Within r²SCAN+rVV10//rev-vdW-DF2, the CH₃CH(CH₃)OH* → CH₃C(CH₃)OH* + H* step on rhodium(111) carrying 2.5 preadsorbed N,N'-dimethylacetamidinate (Me-amd) ligands per nm² (1.57 nm² cell, Me-amd: N,N'-dimethylacetamidinate) (remark: the same calculation in rev-vdW-DF2 missed its lab check on clean surfaces' barriers; the slab's lower magnetic state isn't used; it binds differently on the clean surface; the clean surface's cell may differ in width) is found to have a TS energy shift, covered minus clean surface, gas-referenced of 0.30 eV.